DFT results

Compound & Space group & System & Functional & Remark & Bader charge [e] & Closest N-Ta contact [Å] \\
\hline
TaN & P-6m2 & (0001) surface, WC-type structure, 17.3 Å slab, with a stepped cut in a cell of 2.94 × 5.09 Å, for the outermost N atom & r2SCAN & r2SCAN probably overstates the clean faces' magnetism & -1.37 & 1.94 \\